1. melt-quenched amorphous InGaZnO4 (quench rate 3 K/ps), Ga atom (bonded to 4 O; 3.55 Å from the defect) at an O vacancy holding one H (charge +1; as H on metal; the missing O was bonded to 3 In and 1 Zn; nearest metals Zn at 2.0 Å, In at 2.0 Å, In at 2.7 Å, In at 3.1 Å and Ga at 3.3 Å): DFT-r2SCAN (remark: not checked against measurements; a learned potential made the glass; without the cell's charged background, about 0.2 eV higher per unit of positive charge; with the core hole its sign may differ) Ga 1s binding energy shift in the initial-state approximation, relative to the Ga mean in the pristine film -0.10 eV, defect-induced initial-state shift in the Ga 1s binding energy of the same atom 0.01 eV
2. amorphous Ga2O3, Ga atom (bonded to 5 O; to 4 O without the defect; 2.32 Å from the defect) at interstitial H (charge +1; as a hydroxyl; nearest metals Ga at 2.3 Å, Ga at 2.3 Å, Ga at 2.8 Å, Ga at 2.8 Å and Ga at 3.2 Å): DFT-r2SCAN (remark: not checked against measurements; a learned potential made the glass; without the cell's charged background, about 0.2 eV higher per unit of positive charge; with the core hole its sign may differ) Ga 1s binding energy shift in the initial-state approximation, relative to the Ga mean in the pristine film 0.26 eV, defect-induced initial-state shift in the Ga 1s binding energy of the same atom 0.53 eV
3. amorphous mixed oxide of indium, gallium and zinc in the atomic proportions 5:1:3, Ga atom (bonded to 5 O; 3.87 Å from the defect) at an O vacancy holding two H (charge 0; as two H on metals; the missing O was bonded to 3 In and 1 Zn; nearest metals In at 1.9 Å, In at 2.5 Å, In at 2.5 Å, Zn at 2.6 Å and In at 3.6 Å): DFT-r2SCAN (remark: not checked against measurements; a learned potential made the glass; with the core hole its sign may differ) Ga 1s binding energy shift in the initial-state approximation, relative to the Ga mean in the pristine film 0.10 eV, defect-induced initial-state shift in the Ga 1s binding energy of the same atom 0.03 eV
4. amorphous mixed oxide of indium, gallium and zinc in the atomic proportions 1:2:1, Ga atom (bonded to 4 O; 3.57 Å from the defect) at an O vacancy (charge +2; the missing O was bonded to 1 In, 2 Ga and 1 Zn; nearest metals Ga at 2.4 Å, Zn at 2.5 Å, In at 2.5 Å, Ga at 2.8 Å and Ga at 3.6 Å): DFT-r2SCAN (remark: not checked against measurements; a learned potential made the glass; without the cell's charged background, about 0.2 eV higher per unit of positive charge; with the core hole its sign may differ) Ga 1s binding energy shift in the initial-state approximation, relative to the Ga mean in the pristine film -0.09 eV, defect-induced initial-state shift in the Ga 1s binding energy of the same atom 0.08 eV